Q: What does r2SCAN give for Ru₆ScV₅ (space group Cmmm, no. 65)?
A: The spin wave stiffness D is 970 meV Å² and the exchange stiffness coefficient is 6.7 pJ/m.

Task: estimate the r2SCAN result for FeRhTa₄ (space group P4/mcc, no. 124).
Answer: spin wave stiffness D 598 meV Å² and exchange stiffness coefficient 1.9 pJ/m

Task: estimate the r2SCAN result for CsF₉Ti₃ (space group C2/m, no. 12).
Answer: spin wave stiffness D 174 meV Å² and exchange stiffness coefficient 1.4 pJ/m

Task: estimate the r2SCAN result for AlNi₆Ti (space group P4/mmm, no. 123).
Answer: spin wave stiffness D 633 meV Å² and exchange stiffness coefficient 1.6 pJ/m

Task: estimate the r2SCAN result for Ba2InTcO6 (space group Fm-3m).
Answer: spin wave stiffness D 381 meV Å² and exchange stiffness coefficient 2.2 pJ/m

Task: estimate the r2SCAN result for F₆K₂NaZn (space group Fm3̄m, no. 225).
Answer: spin wave stiffness D 403 meV Å² and exchange stiffness coefficient 1.2 pJ/m

Task: estimate the r2SCAN result for BaCu₂Ni₃ (space group P6/mmm, no. 191).
Answer: spin wave stiffness D 380 meV Å² and exchange stiffness coefficient 1.0 pJ/m

Q: What does r2SCAN give for Br₄Cu₂I (space group P1, no. 1)?
A: The spin wave stiffness D is 160 meV Å² and the exchange stiffness coefficient is 0.32 pJ/m.

Task: estimate the r2SCAN result for CrMnTa₄ (space group P4/mmm, no. 123).
Answer: spin wave stiffness D 399 meV Å² and exchange stiffness coefficient 0.47 pJ/m

Q: What does r2SCAN give for Ba₂CaO₆Ta (space group C2/m, no. 12)?
A: The spin wave stiffness D is 765 meV Å² and the exchange stiffness coefficient is 2.0 pJ/m.

Task: estimate the r2SCAN result for Ba₃O₉Sc₂Zr (space group P3̄m1, no. 164).
Answer: spin wave stiffness D 826 meV Å² and exchange stiffness coefficient 3.0 pJ/m

Q: What does r2SCAN give for Ag₃FeO₄ (space group I4̄2m, no. 121)?
A: The spin wave stiffness D is 719 meV Å² and the exchange stiffness coefficient is 7.4 pJ/m.